Computed values

[r2SCAN meta-GGA] Pb2O3 [R-3, no. 148], (01-18) slab, top layer Pb, then a half-occupied layer of O, a half-occupied layer of O, Pb, a half-occupied layer of O, Pb, a half-occupied layer of O, Pb, 2 O and Pb: vertical relaxation of surface lead (negative towards the centre of the slab) = -2.58 Å